Simulation summary

compound  symmetry  method  remark  highest phonon frequency [cm-1]
Tl5Te2Br  I4/mcm  r²SCAN+rVV10  has imaginary modes; may be too low, without LO-TO splitting  116